Simulation summary

HSE06 predicts that the (100) surface of BaPtPdIn2 [P4/nmm] (4.7 Å film) has a calculated energy band gap of 0.00 eV.
r2SCAN gives the (010) surface of SrMgH4 [Cmc21] (6.6 Å film) a calculated energy band gap of 3.54 eV.